Computed values

N at the Σ3 (112)[1-10] symmetric tilt grain boundary in bcc Mo, most stable site, one solute atom per 0.73 nm² by r2SCAN meta-GGA -> shortest N-Mo distance from the solute 2.02 angstrom, N solute charge from Bader analysis -1.55 e, V_Voronoi of the N solute 9.2 Å^3